Simulation summary

DFT (r2SCAN) run on Hf in P6₃/mmc, no. 194, bound vacancy–oxygen pair, O adjacent to 5 Hf, relative to the vacancy-free host and O₂ gas (remark: not checked against measurements; a site further from the vacancy may bind it more) finished: solution energy (without zero-point energy) = -3.53 eV, solution energy (with zero-point energy) = -3.50 eV
transition-state theory on ωB97M-V//r2SCAN+rVV10 run on amorphous TiO₂ with 4.1×10¹⁴ OH/cm², reaction O-H* + MoF6 → O-MoF5* + HF (with that O pulled off the surface in the product's settled form), 1.46 nm² periodic slab, gas held at 10 Pa (remark: r2SCAN+rVV10 missed its lab check on sticking probabilities; a higher saddle may lie on the way; an unconfirmed saddle; one patch of a glass that a learned potential made; with estimated vibrations) finished: Arrhenius activation energy of the reaction from the adsorbed state (250 °C) = 0.57 eV, log10 of the rate constant of the reaction from the adsorbed state in s⁻¹ (250 °C) = 8.7, log10 of the reverse rate constant in s⁻¹ (250 °C) = 10.9, log10 of the reaction probability per collision (250 °C) = -1.4
PBEsol ΔSCF on r2SCAN+rVV10 geometries run on silicon (100) surface in the 2×1 reconstruction with one chlorine atom bonded to each dimer atom, F atom (bonded to Si of the surface; 1.4 Å below the adsorbate-free surface's top heavy atom) of reacted XeF2 (split into Xe (with no bond to the surface) and 2 × F (on Si)), adsorbed at an areal density of 0.85/nm² (remark: not checked against measurements; other products may be lower) finished: core-level F 1s binding-energy shift (relative to F bonded to Xe in gaseous XeF2) = -0.01 eV
r2SCAN+rVV10 run on CO adsorbed on germanium (100)-(2×1) with one OH and one H on every dimer, the OH groups lined up on the same side of the row, coverage 0.78 per nm², reacted: CHO2 (with OH from the surface, on Ge) (remark: not checked against measurements; other products may be lower) finished: reactive adsorption energy from the gas (negative if exothermic) = -1.20 eV